Simulation summary

Crystal & System & Method & Remark & Quadrupole coupling C_Q of ¹⁷O [MHz] \\
\hline
amorphous InGaZnO4 of low density (5.24 g/cm³) & O atom (bonded to 2 In and 2 Zn; 3.62 Å from the defect) at an O vacancy (charge +2; the missing O was bonded to 1 In, 1 Ga and 1 Zn; nearest metals In at 2.3 Å, Zn at 2.4 Å, Ga at 2.8 Å, In at 3.1 Å and Ga at 3.4 Å) & HSE06 on r²SCAN geometries & such values missed their lab check; a learned potential made the glass & 4.27 \\